Calculated properties

r²SCAN on HSE06 geometries predicts that B on C's site next to Ga on Si's site in 4H-SiC in P63mc (4H polytype, charge -1, spin 1/2, on the hexagonal site of Si and the quasi-cubic site of C, about Cs symmetry, nucleus: C with 3 Si at 1.85 to 1.86 Å and 1 Ga at 1.98 Å, 3.28 Å from the atom with the most spin, mean of 2 alike) (remark: in a test radical the isotropic part was over 25% off the all-electron value) has an isotropic ¹³C hyperfine coupling a of 13.6 MHz and an axial ¹³C hyperfine coupling b (A∥ = a + 2b) of 6.15 MHz.
DD-PBE0 on HSE06 geometries gives the point defect Ru_C in cubic carbon (C) in Fd-3m, #227 (charge -1, spin 1/2, about C3v symmetry, nucleus: C with 3 C at 1.49 to 1.50 Å and 1 Ru at 1.81 Å, 1.81 Å from the atom with the most spin) an isotropic ¹³C hyperfine coupling a of 57.1 MHz, an axial ¹³C hyperfine coupling b (A∥ = a + 2b) of 27.0 MHz and a net spin on the atom (in its Voronoi cell) of 0.217 electrons.